First-principles data

Q: What does r2SCAN+rVV10 give for YAgSnCl6 (yttrium silver tin chloride) (space group P-31c, #163)?
A: The per-atom electron population of the occupied Cl(3p) states is 5.5 and the normalized first moment of the occupied Cl 3p projected density of states about the VBM is -2.97 eV.

Task: estimate the r2SCAN with spin–orbit coupling result for anti-K2NiF4-type Ca4Sb2O.
Answer: valence-band spin-orbit splitting ΔSO 0.56 eV, VB spin splitting 0.00 meV, VB spin-splitting coefficient α 0.00 eV Å, spin-orbit-induced spin splitting in the conduction band 0.00 meV and conduction-band spin-splitting constant α 0.00 eV Å